Calculated properties

Calculations on neutral chromium on the calcium site in Ca2CrTaO6 (C2/m, monoclinic) (calculated in a cell of 40 atoms) with r2SCAN (remark: not the ground state) yield a net spin magnetic moment per cell of 16 μB and a largest on-site spin moment of 3.289 μB.
Calculations on the (110) surface of PdCu4Zn5 (P4/mmm, tetragonal) (slab thickness = 4.2 Å) with PBEsol (remark: doubtful) yield a density of states N(E) averaged over approximately E_F ± 0.2 eV of 0.379 states/eV per atom.
Calculations on the (100) surface of Sr3Cu2Ga7 (C2/m, monoclinic) (slab thickness = 13.7 Å) with r2SCAN+rVV10 yield an E_vac − E_F of 3.15 eV.
Calculations on the (010) surface of CoCu4Al5 (C2/m, monoclinic) (slab thickness = 6.0 Å) with HISS yield an E_vac − E_F of 4.66 eV.
Calculations on a neutral vacancy on the molybdenum sublattice (site 4 of 5) in TaMo7N8 (Cm, monoclinic) (calculated in a cell of 32 atoms) with HISS yield a density of states N(E) averaged over approximately E_F ± 0.4 eV of 0.294 states/eV per atom.
With LDA, we obtain for the (001) surface of CaLa2Zn (Immm) (18.4 Å film) (remark: doubtful: it includes the strain energy of another functional's geometry) a surface energy of 1.16 J m⁻².
With HSE06, we obtain for BaLaNiRuO6 (I-4, tetragonal) a calculated maximum bandgap in the neighbourhood of the Fermi energy of 2.219 eV, a calculated energy of the lowest unoccupied state relative to the highest occupied state of 2.219 eV and a largest on-site spin moment of 1.847 μB.
With HSE06, we obtain for a neutral vacancy on the oxygen sublattice (next to 1 Hf, 1 Si and 1 Ti) in ordered Hf0.5Ti0.5SiO4 (Immm, orthorhombic) (calculated in a cell of 48 atoms) (remark: doubtful: a hybrid seldom loses a moment, so this one has probably kept a false state from its start) a calculated maximum bandgap in the neighbourhood of the Fermi energy of 1.322 eV, a calculated energy of the lowest unoccupied state relative to the highest occupied state of 0.824 eV, a net spin magnetic moment per cell of 0.000 μB and a largest on-site spin moment of 0.758 μB.
Calculations on In2Ga3As3Sb2 (Cm) with PET-OMat-S (machine-learned potential) yield a softest optical mode frequency at q = 0 (negative if unstable) of 40.80 cm⁻¹.
With r2SCAN, we obtain for bismuth on the tin site in Au3In3Sn (R-3, rhombohedral) (substitution level 1/4) a unit cell dimension a of 8.273 Å, a c-axis lattice parameter of 17.36 Å, a mean dopant-site bond length (CN = 6) of 3.029 Å and a change in cell volume per atom of 1.273 %.
Calculations on the (110) surface of Li2CdSb (Fm-3m) (7.1 Å film) with MS-PBEl yield an E_vac − E_F of 3.79 eV.
Calculations on magnesium on the titanium site in half-Heusler TiPtGe (substitution level 1/8) with LDA (remark: doubtful: it includes the strain energy of another functional's geometry) yield an energy of substitution of 1.60 eV.
Calculations on the (110) surface of NiAuSn6 (C2/m, monoclinic) (slab thickness = 9.9 Å) with HSEsol yield an E_vac − E_F of 4.36 eV.
Calculations on the (100) surface of Rb3Mn2Br7 (I4/mmm, tetragonal) (slab thickness = 7.9 Å) with HISS (remark: not the ground state) yield a largest on-site spin moment of 4.703 μB.
Calculations on sulfur on the oxygen site (site 2 of 3) in La2YLuO6 (P21/c, monoclinic) (4.17% S doping) with HSE06 yield a unit cell dimension a of 5.897 Å, a lattice constant b of 6.130 Å, a c-axis lattice parameter of 10.33 Å, a mean dopant-site bond length (CN = 3) of 2.589 Å and a change in cell volume per atom of 2.699 %.
Calculations on neutral sulfur on the molybdenum site (site 1 of 4) in ordered MoS0.5Te1.5 (Pmm2, orthorhombic) (calculated in a cell of 24 atoms) with LDA (remark: doubtful) yield a net spin magnetic moment per cell of 0.458 μB and a largest on-site spin moment of 0.274 μB.